With MACE-MPA-0 (machine-learned potential), we obtain for Hf$_2$SiGeO$_8$ (Fmm2) (remark: doubtful: the cell and its end members may not have kept one structure) a HfSiO$_4$–HfGeO$_4$ mixing energy (Fmmm endmembers as reference) of -1.278 meV/atom.